Computed values

Crystal & Space group & Functional & Correction by AFQMC to the cohesive energy [eV per atom] \\
\hline
MgB$_4$ & Pnma, no. 62 & AFQMC on cohesion (against r2SCAN+rVV10) & -0.33 \\